First-principles data

compound & symmetry & system & method & remark & result \\
\hline
Cu4Sn3Bi & Pmm2 & - & DFT-PBEsol & - & K$_0$ 89 GPa \\
In$_2$CuNi$_2$ & P$\bar{3}$m1 & (10$\bar{1}$0) surface plane, thickness t = 10.7 Å & DFT-PBEsol & - & calculated electronic band gap 0.00 eV \\
NbTiGe & P$\bar{6}$2m & (10$\bar{1}$0) surface plane, thickness t = 17.8 Å & hybrid DFT (HSE06) & doubtful: it includes the strain energy of another functional's geometry & surface energy 2.42 J/m2 \\
TiLaO$_3$ & R$\bar{3}$c & neutral O vacancy, 30-atom supercell & HSE12s & - & density of states within about 0.4 eV of the Fermi energy 0.345 states/eV per atom \\